First-principles data

S substituting for Si at the Σ11 (113)[1-10] symmetric tilt grain boundary in fluorite CoSi2, one solute atom per 0.94 nm² | DFT-PBEsol (remark: not checked against measurements) | solute binding energy at the most stable site relative to a substitutional site in bulk CoSi2, negative if bound -0.38 eV